DFT results

* InGaZnO4 (amorphous, low density, 5.24 g/cm³), O atom (bonded to 2 Ga and 1 Zn at 1.81 to 2.00 Å), defect-free, melt-quenched sample 8: HSE06 on r²SCAN geometries (remark: such values missed their lab check; a learned potential made the glass) oxygen-17 quadrupolar coupling C_Q 5.51 MHz